| crystal | symmetry | functional | result |
|---|---|---|---|
| CoLa$_{2}$NiSn$_{4}$ | No. 38 | DFT-r2SCAN | Ni 3d orbital occupancy per atom 8.9; normalized first moment of the occupied Ni 3d projected density of states about E$_{F}$ -1.96 eV; Sn 5s orbital occupancy per atom 1.4; normalized first moment of the occupied Sn 5s projected density of states about E$_{F}$ -7.79 eV; Sn 5p orbital occupancy per atom 2.8; normalized first moment of the occupied Sn 5p projected density of states about E$_{F}$ -2.91 eV |
| C2H5ClN4 | P21/c | r²SCAN+rVV10 | Cl 3p orbital occupancy per atom 5.7; VBM-referenced center of mass of the occupied Cl 3p partial DOS -0.43 eV |
| Br$_{2}$ClCsMn | No. 123 | r²SCAN+U+rVV10 | Cl 3p orbital occupancy per atom 5.7; VBM-referenced center of mass of the occupied Cl 3p partial DOS -1.81 eV |
| Ca3Mn3N5 | P-1 | DFT-r2SCAN | Mn 3d orbital occupancy per atom 5.3; VBM-referenced center of mass of the occupied Mn 3d partial DOS -3.12 eV; N 2p orbital occupancy per atom 4.5; VBM-referenced center of mass of the occupied N 2p partial DOS -4.00 eV |
| Cu$_{3}$Ho$_{3}$Sb$_{4}$ | No. 220 | DFT-r2SCAN | Ho 5d orbital occupancy per atom 2.2; VBM-referenced center of mass of the occupied Ho 5d partial DOS -2.87 eV; Cu 3d orbital occupancy per atom 9.7; VBM-referenced center of mass of the occupied Cu 3d partial DOS -3.62 eV; Sb 5s orbital occupancy per atom 1.6; VBM-referenced center of mass of the occupied Sb 5s partial DOS -9.58 eV |
| beta-As$_{2}$O$_{6}$Zn$_{3}$ | - | DFT-r2SCAN | Zn 3d orbital occupancy per atom 9.9; VBM-referenced center of mass of the occupied Zn 3d partial DOS -4.61 eV; As 4s orbital occupancy per atom 1.3; VBM-referenced center of mass of the occupied As 4s partial DOS -6.64 eV; As 4p orbital occupancy per atom 1.7; VBM-referenced center of mass of the occupied As 4p partial DOS -3.62 eV |
| Tl3Pb2CeTe6 | C2/m | r²SCAN+rVV10 | Ce 5d orbital occupancy per atom 2.2; Ce 4f orbital occupancy per atom 1.0; normalized first moment of the occupied Ce 4f projected density of states about E$_{F}$ -0.61 eV; Te 5s orbital occupancy per atom 1.7; normalized first moment of the occupied Te 5s projected density of states about E$_{F}$ -10.40 eV; Te 5p orbital occupancy per atom 4.3 |
| S$_{3}$SiTe$_{4}$Y$_{8}$ | No. 166 | r²SCAN+rVV10 | Y 4d orbital occupancy per atom 2.2; Si 3p orbital occupancy per atom 3.2; normalized first moment of the occupied Si 3p projected density of states about E$_{F}$ -2.21 eV; Te 5s orbital occupancy per atom 1.6; normalized first moment of the occupied Te 5s projected density of states about E$_{F}$ -12.44 eV; Te 5p orbital occupancy per atom 4.6 |
| MnNi$_{4}$Sn | No. 12 | DFT-r2SCAN | Mn 3d orbital occupancy per atom 5.6; normalized first moment of the occupied Mn 3d projected density of states about E$_{F}$ -2.92 eV; Ni 3d orbital occupancy per atom 8.9; normalized first moment of the occupied Ni 3d projected density of states about E$_{F}$ -1.82 eV; Sn 5s orbital occupancy per atom 1.4; normalized first moment of the occupied Sn 5s projected density of states about E$_{F}$ -8.68 eV |
| C$_{2}$H$_{8}$Cl$_{2}$CuN$_{4}$ | No. 15 | r²SCAN+rVV10 | H 1s orbital occupancy per atom 0.6; VBM-referenced center of mass of the occupied H 1s partial DOS -5.44 eV; Cl 3p orbital occupancy per atom 5.6; VBM-referenced center of mass of the occupied Cl 3p partial DOS -2.04 eV |
| AgAuBi$_{6}$ | No. 148 | r²SCAN+rVV10 | Bi 6p orbital occupancy per atom 3.2; normalized first moment of the occupied Bi 6p projected density of states about E$_{F}$ -2.92 eV |
| Mg$_{2}$Pt$_{3}$Sn$_{2}$ | No. 160 | DFT-r2SCAN | Pt 5d orbital occupancy per atom 9.3; normalized first moment of the occupied Pt 5d projected density of states about E$_{F}$ -3.78 eV; Sn 5s orbital occupancy per atom 1.5; normalized first moment of the occupied Sn 5s projected density of states about E$_{F}$ -8.30 eV; Sn 5p orbital occupancy per atom 3.1; normalized first moment of the occupied Sn 5p projected density of states about E$_{F}$ -4.06 eV |